First-principles data

crystal  space group  system  theory  remark  result  expt.
Cr4 In1 Ni1 Se8  F4̄3m, #216  uniaxially strained by +2.25% along [001]  r2SCAN  -  mass density 5.617 g/cm^3; average distance from each atom to its closest neighbor 2.505 Å; shortest In–neighbor distance in the first coordination shell 2.564 Å; longest In–neighbour distance in the first coordination sphere 2.564 Å; mean lateral strain ε_lat -0.840 %  -
Ca4 Hf3 O11 Ti1  Pm, #6  -  r2SCAN  -  mass density 6.064 g/cm^3; average distance from each atom to its closest neighbor 2.084 Å; a-axis length 5.586 Å; lattice constant b 5.643 Å; c-axis lattice parameter 7.991 Å; β angle of the conventional unit cell 90.90 °  -
Br1 P1 Po1  P3m1, #156  -  r²SCAN+D3(BJ)  -  mass density 6.368 g/cm^3; average distance from each atom to its closest neighbor 2.881 Å; a-axis length 3.963 Å; c-axis lattice parameter 6.131 Å; ⟨d⟩ from the P site to its 6 NNs 3.038 Å  -
Sc4 Se1 Te2  R3̄m, #166  -  r2SCAN  -  mass density 4.960 g/cm^3; average distance from each atom to its closest neighbor 2.849 Å; a-axis length 3.896 Å; c-axis lattice parameter 39.28 Å; ⟨d⟩ from the Te site to its 6 NNs 2.944 Å  -
Be2 Te5 Zn3  R3m, #160  -  r2SCAN  -  mass density 5.396 g/cm^3; average distance from each atom to its closest neighbor 2.537 Å; a-axis length 4.198 Å; c-axis lattice parameter 51.55 Å; ⟨d⟩ from the Te site to its 4 NNs 2.574 Å  -
Au6 O7 Si2  C2/m, #12  -  r2SCAN  -  mass density 9.951 g/cm^3; average distance from each atom to its closest neighbor 1.830 Å; a-axis length 13.44 Å; lattice constant b 10.18 Å; c-axis lattice parameter 10.04 Å; β angle of the conventional unit cell 100.3 °  -
Al5 Co1 Rh4  P4/mmm, #123  -  PBEsol  -  mass density 7.869 g/cm^3; average distance from each atom to its closest neighbor 2.538 Å; a-axis length 2.950 Å; c-axis lattice parameter 14.68 Å; average distance from the Rh site to the atoms in its nearest-neighbour shell 2.670 Å  -
Ag2 Ba1 Cu2 Eu1 Ge4  C222, #21  -  PBEsol  -  mass density 7.766 g/cm^3; average distance from each atom to its closest neighbor 2.688 Å; a-axis length 6.137 Å; lattice constant b 10.43 Å; c-axis lattice parameter 6.167 Å; ⟨d⟩ from the Ba site to its 16 NNs 3.369 Å  -
C6H10Br2N2Pt  P21/c  at 4 GPa  HSE06+D3  -  mass density 3.798 g/cm^3; average distance from each atom to its closest neighbor 1.260 Å; shortest Br–neighbor distance in the first coordination shell 2.274 Å; longest Br–neighbour distance in the first coordination sphere 2.429 Å; relative change in volume ΔV/V0 -19.20 %  -
Fe1 Mn1 Ni3 Pt3  C2/m, #12  -  PBEsol  -  mass density 14.23 g/cm^3; average distance from each atom to its closest neighbor 2.606 Å; a-axis length 7.268 Å; lattice constant b 7.492 Å; c-axis lattice parameter 5.212 Å; β angle of the conventional unit cell 134.2 °  -
1T-platinum disulfide  P3̄m1, #164  -  r²SCAN+D3(BJ)  -  mass density 7.757 g/cm^3; average distance from each atom to its closest neighbor 2.387 Å; a-axis length 3.552 Å; c-axis lattice parameter 5.079 Å; ⟨d⟩ from the Pt site to its 6 NNs 2.387 Å  density 7.7 g/cm³ (CdI2 type, single crystal, slightly Pt-deficient, hydrostatic weighing), a = 3.54, c = 5.02 Å (CdI2 type (C6))
Al1 As3 In3 N1  P3m1, #156  -  r2SCAN  -  mass density 5.372 g/cm^3; average distance from each atom to its closest neighbor 2.404 Å; a-axis length 4.041 Å; c-axis lattice parameter 13.34 Å; average distance from the In site to the atoms in its nearest-neighbour shell 2.478 Å  -
Li₃AsO₄ (lithium arsenate)  P4̄3n, #218  ε_biax = -3% in the (001) plane  HSE06  -  mass density 3.373 g/cm^3; average distance from each atom to its closest neighbor 1.798 Å; shortest As–neighbor distance in the first coordination shell 1.691 Å; longest As–neighbour distance in the first coordination sphere 1.691 Å; strain component in the direction normal to (001) 1.983 %  unstrained Li3AsO4 (orthorhombic, Pnma): density 3.07 g/cm³
Fe6 Ga1 Mg1  P4/mmm, #123  -  r2SCAN  -  mass density 7.085 g/cm^3; average distance from each atom to its closest neighbor 2.580 Å; a-axis length 3.698 Å; c-axis lattice parameter 7.355 Å; ⟨d⟩ from the Mg site to its 12 NNs 2.637 Å  -
C1 Mn2 Si2 Zr2  I4/mmm, #139  -  PBEsol  -  mass density 6.284 g/cm^3; average distance from each atom to its closest neighbor 2.175 Å; a-axis length 3.765 Å; c-axis lattice parameter 13.44 Å; ⟨d⟩ from the Si site to its 9 NNs 2.635 Å  -
Cu₃TaSe₄ (copper tantalum selenide)  I4̄2m, #121  -  r2SCAN  -  mass density 6.543 g/cm^3; average distance from each atom to its closest neighbor 2.415 Å; a-axis length 5.607 Å; c-axis lattice parameter 11.10 Å; ⟨d⟩ from the Ta site to its 4 NNs 2.430 Å  -
MoWCu2Rh2  Imm2  -  r2SCAN  -  mass density 12.37 g/cm^3; average distance from each atom to its closest neighbor 2.534 Å; a-axis length 4.691 Å; lattice constant b 5.115 Å; c-axis lattice parameter 6.855 Å; ⟨d⟩ from the Mo site to its 16 NNs 2.897 Å  -
Mg2SnHg2Se5  R3m  -  r2SCAN  -  mass density 6.908 g/cm^3; average distance from each atom to its closest neighbor 2.804 Å; a-axis length 4.018 Å; c-axis lattice parameter 49.68 Å; ⟨d⟩ from the Se site to its 6 NNs 2.852 Å  -
orthorhombic cesium lead bromide  -  -  PBEsol  -  mass density 5.242 g/cm^3; average distance from each atom to its closest neighbor 3.087 Å; a-axis length 9.689 Å; lattice constant b 4.547 Å; c-axis lattice parameter 16.67 Å; minimum nearest-neighbour distance for Pb 2.860 Å  density 4.87 g/cm³ (orthorhombic, 300 K), a = 5.874 Å (perovskite, on the paper's own axes)
RbAgHgSe2  I-4m2  -  HSE06  -  mass density 6.471 g/cm^3; average distance from each atom to its closest neighbor 2.950 Å; a-axis length 4.412 Å; c-axis lattice parameter 14.55 Å; ⟨d⟩ from the Se site to its 4 NNs 2.765 Å  -
ordered Mg₀.₂₅Cd₀.₇₅O  Cmmm, #65  Imma ordering  HSE06  -  mass density 7.251 g/cm^3; average distance from each atom to its closest neighbor 2.249 Å; a-axis length 6.517 Å; lattice constant b 9.214 Å; c-axis lattice parameter 3.246 Å  -
In1 Mg2 Na1 Se4  C2, #5  -  PBEsol  -  mass density 3.718 g/cm^3; average distance from each atom to its closest neighbor 2.602 Å  -
Al1 Pu1 Rh1  P6̄2m, #189  -  PBEsol  not the ground state  mass density 11.30 g/cm^3; average distance from each atom to its closest neighbor 2.708 Å; a-axis length 6.811 Å; c-axis lattice parameter 4.105 Å; ⟨d⟩ from the Al site to its 12 NNs 2.937 Å  -
Ag1 Fe2 Ga3  P4/mmm, #123  AFM stacking of FM (110) layers  PBEsol  -  mass density 8.991 g/cm^3; average distance from each atom to its closest neighbor 2.521 Å  -